Within rev-vdW-DF2, the reaction NH* → H* + N* on N-terminated ε-TaN(10-11) is found to have a transition-state N–H bond length for the bond being broken of 1.46 Å, an imaginary frequency of the transition state (magnitude, rigid slab) of 1283 1/cm, a Bader charge on the adsorbate in the transition state (net) of -1.40 e and a ZPE correction to the forward barrier of -0.15 eV.
the reaction Mo((CH3)3CNH)((CH3)3CN)(NH2)* → Mo((CH3)3CN)2(NH2)* + H* on Mo/N-terminated β-Mo2N(001) was studied in rev-vdW-DF2 (remark: the barrier may be too low, as DFT didn't follow the whole path), where its transition-state N–H bond length for the bond being broken equals 1.36 Å, its imaginary frequency of the transition state (magnitude, rigid slab) equals 1355 1/cm, its Bader charge on the adsorbate in the transition state (net) equals -0.97 e and its ZPE correction to the forward barrier equals -0.21 eV.
the loss of one H atom from adsorbed CNH to the Ru(0001) surface, leaving CN* and H* was studied in rev-vdW-DF2, where its transition-state N–H bond length for the bond being broken equals 1.40 Å, its imaginary frequency of the transition state (magnitude, rigid slab) equals 1129 1/cm, its Bader charge on the adsorbate in the transition state (net) equals -0.65 e and its ZPE correction to the forward barrier equals -0.19 eV.
Within rev-vdW-DF2, Ti(C₆H₆)(NH₃)(ads) → Ti(C₆H₆)(NH₂)(ads) + H(ads) on TiN(100) with mixed N/Ti termination is found to have a transition-state N–H bond length for the bond being broken of 1.36 Å, an imaginary frequency of the transition state (magnitude, rigid slab) of 1365 1/cm, a Bader charge on the adsorbate in the transition state (net) of 0.24 e and a ZPE correction to the forward barrier of -0.14 eV.
Within rev-vdW-DF2, the loss of one H atom from adsorbed CHNH₂ to the Mo(111) surface, leaving CHNH* and H* is found to have a transition-state N–H bond length for the bond being broken of 1.47 Å, an imaginary frequency of the transition state (magnitude, rigid slab) of 1321 1/cm, a Bader charge on the adsorbate in the transition state (net) of -0.96 e and a ZPE correction to the forward barrier of -0.25 eV.